| Crystal | System | Functional | Remark | Lower bound on log10 of the ratio of the uptake rate on Cl-terminated Si to that on SiO2 at 150 °C | Lower bound on log10 of the ratio of the uptake rate on Cl-terminated Si to that on SiO2 at 250 °C | Lower bound on log10 of the ratio of the uptake rate on Cl-terminated Si to that on SiO2 at 350 °C | Upper limit of log10 selectivity (ratio of uptake rates) for Cl-terminated Si over SiO2 at 150 °C | Upper limit of log10 selectivity (ratio of uptake rates) for Cl-terminated Si over SiO2 at 250 °C | Upper limit of log10 selectivity (ratio of uptake rates) for Cl-terminated Si over SiO2 at 350 °C |
|---|---|---|---|---|---|---|---|---|---|
| Si(100)-(2×1) surface with two Cl per dimer (one on each atom) versus an amorphous SiO2 surface with 4.1 OH sites per nm² | initial uptake of tetrakis(ethylmethylamido)hafnium with no inhibitor, P_prec = 10 Pa | transition-state theory on optB88-vdW//r²SCAN+rVV10 (no better than guessing on published processes) | r2SCAN+rVV10 missed its lab check on sticking probabilities; first steps on ideal surfaces, not a film's selectivity; one patch of a glass that a learned potential made; the limits are for a further step that takes 1 s or no time; the slab has a lower form; this approach missed its lab check on selectivity; uptake on Cl-terminated Si is rough; uptake on SiO2 may be too high | -37.5 | -34.5 | -32.7 | -13.5 | -12.6 | -12.0 |